Calculated properties

1. lanthanum rhodium palladium germanide (La2Rh4PdGe3) (P-4m2): DFT (r2SCAN) volume 18.6 Å³/atom
2. Sc3MgGa intermetallic (Cmcm): DFT (r2SCAN) log moment slope with log volume -0.18, hydrostatic bulk modulus 64.5 GPa